Ba<sub>2</sub>O<sub>6</sub>RhTa (Fm-3m, No. 225)
functional: Slack's formula on r2SCAN's elastic constants
lattice thermal conductivity at 300 K by Slack's formula: 18.0 W/(m K)